Simulation summary

1. cubic Mn4 S1 Se3 (#215), using the Mg4Se3S cell parameters: DFT-LDA magnetic moment 2.45 Bohr magnetons per atom
2. cubic Ba1 Ca1 Fe1 O6 Sr1 (#216): r2SCAN meta-GGA magnetic moment 0.40 Bohr magnetons per atom
3. tetragonal Br5 Cl1 Cr1 Cs2 (#107), biaxially strained by -2.4% in the (001) plane: AM05 magnetic moment 0.25 Bohr magnetons per atom
4. cubic TaFe4Hg intermetallic (#216): TPSS magnetic moment 1.16 Bohr magnetons per atom
5. rhombohedral Ca3FeRuS8 (calcium iron ruthenium sulfide) (#160): HSE06 hybrid DFT magnetic moment 0.31 Bohr magnetons per atom
6. rhombohedral CaMnCl6 (calcium manganese chloride) (#148): SCAN magnetic moment 0.38 Bohr magnetons per atom
7. MoRu2Ni (P4/mmm), on the lattice of NbRu2Ni: BEEF-vdW magnetic moment 0.00 Bohr magnetons per atom
8. trigonal FeCoSi (iron cobalt silicide) (#156), +2% biaxial strain in (11-20), no Poisson relaxation: GGA-PBEsol magnetic moment 0.97 Bohr magnetons per atom
9. tetragonal Sr5Mn5O13 (strontium manganese oxide) (#83): HSE06 hybrid DFT (remark: not the ground state) magnetic moment 0.83 Bohr magnetons per atom
10. tetragonal MgNi6Ga intermetallic (#123): HSE06 hybrid DFT magnetic moment 0.32 Bohr magnetons per atom
11. rhombohedral Mg2RuFeO6 (magnesium ruthenium iron oxide) (#146), ordered R3 structure with 100% unlike-atom pairs: HSEsol (remark: doubtful: the run may have ended in a false, metastable or unconverged electronic or spin state) magnetic moment 0.40 Bohr magnetons per atom
12. tetragonal Mn4Co5 intermetallic (#139): HSE06 hybrid DFT magnetic moment 2.63 Bohr magnetons per atom